* CdI2-type CoI2: r2SCAN meta-GGA cohesive energy 2.66 eV per atom; vs experimental value: cohesive energy = 2.52 eV per atom (heats of formation)
* orthorhombic RbPSe6 (Pca21): r²SCAN+rVV10 cohesive energy 2.99 eV per atom
* alpha-FeP4: r2SCAN meta-GGA cohesive energy 3.99 eV per atom
* rhombohedral CrPdO2 (R-3m): r2SCAN meta-GGA cohesive energy 5.00 eV per atom
* trirutile Ta2ZnO6: r2SCAN meta-GGA cohesive energy 6.61 eV per atom
* GaCl3 (C2/m): r2SCAN meta-GGA cohesive energy 2.97 eV per atom; vs experimental value: GaCl3 (phase not stated): cohesive energy = 2.97 eV per atom (heats of formation)
* hexagonal YAlO3 (P63/mmc): r2SCAN meta-GGA cohesive energy 6.77 eV per atom
* C (Fd-3m): r²SCAN+rVV10 cohesive energy 7.64 eV per atom; vs experimental value: cohesive energy = 713 kJ/mol (diamond, heat of sublimation)
* monoclinic Nb2CuTl3Se12 (P21/c): r2SCAN meta-GGA cohesive energy 3.51 eV per atom
* orthorhombic Ru2Si3 (Pbcn): r²SCAN+rVV10 cohesive energy 6.20 eV per atom
* orthorhombic CrAs (Pnma): r²SCAN+rVV10 cohesive energy 3.81 eV per atom
* Heusler Rh2CuSn (Fm-3m): r2SCAN meta-GGA cohesive energy 4.85 eV per atom
* Ca2InNbO6 (P21/c): r2SCAN meta-GGA cohesive energy 5.91 eV per atom
* zinc-blende InAs (F-43m), using the r2SCAN-rVV10 relaxed structure: AFQMC cohesive energy 3.10 eV per atom; vs experimental value: cohesive energy = 3.1 eV per atom (298 K)
* fluorite CdF2 (Fm-3m): r2SCAN meta-GGA cohesive energy 3.44 eV per atom; vs experimental value: cohesive energy = 3.32 eV per atom (heats of formation)
* orthorhombic NiLu (Pnma), r2SCAN-optimized structure: RPA cohesive energy 4.60 eV per atom